Calculated properties

Q: What does r2SCAN+U give for monoclinic Ca₃ZnCoO₆ (C2/c)?
A: The density is 4.41 g/cm3 and the energy relative to the most stable decomposition products is 68 meV per atom.

Q: What does r2SCAN meta-GGA give for tetragonal CoGaAl (I4/mmm)?
A: The density is 5.83 g/cm3, the energy relative to the most stable decomposition products is 181 meV per atom, the E_coh is 3.90 eV per atom and the electronic DOS g(EF) is 0.45 per eV per atom.

Task: estimate the r2SCAN meta-GGA result for triclinic Ag₂CdGeO₄ (P1̄).
Answer: ΔEf -1.07 eV per atom

Q: What does r2SCAN meta-GGA give for tetragonal Mn₂FeS₃ (P4/nmm)?
A: The atomic volume is 17.4 A^3/atom.

Task: estimate the r2SCAN meta-GGA result for Sc6Ni12Cu6Ga14Ge (R3).
Answer: ΔEf -0.49 eV per atom

Task: estimate the r2SCAN+rVV10 result for orthorhombic Mg₂CoSe₃ (Imm2).
Answer: atomic volume 20.5 A^3/atom

Q: What does r2SCAN meta-GGA give for Ni3O4 (Cmmm)?
A: The G-modulus is 86 GPa and the E-modulus is 220 GPa.

Task: estimate the r2SCAN meta-GGA result for monoclinic Ga₅C₄ (P2₁).
Answer: ΔEf 0.04 eV per atom

Task: estimate the HSE06 hybrid DFT result for rhombohedral CoBO₃ (R3̄c).
Answer: calculated band gap Eg 3.27 eV

Task: estimate the r2SCAN meta-GGA result for Nb2InSn (P-6m2).
Answer: net magnetization 0.00 μ_B/atom

Task: estimate the HSE06 hybrid DFT result for orthorhombic SrB₄O₇ (Pnma).
Answer: calculated minimum direct energy gap 9.02 eV, density 4.00 g/cm3 and energy relative to the most stable decomposition products 5 meV per atom
In the lab, SrB4O7 (Pmn21) shows a density of 4 g/cm³.

Task: estimate the r2SCAN meta-GGA result for triclinic InNbO₃ (P1̄).
Answer: atomic volume 14.4 A^3/atom